DFT results

Within PET-OMat-S (machine-learned potential), SnGeSi10 (space group Cm) is found to have a lowest q = 0 optical phonon frequency ν_opt (minus sign if imaginary) of 58.24 cm-1.